Calculated properties

r2SCAN+rVV10 run on MgZn2Te3 (Cmc21) finished: theoretical largest energy gap near the Fermi level = 2.008 eV, theoretical gap between the highest occupied and lowest unoccupied levels = 2.008 eV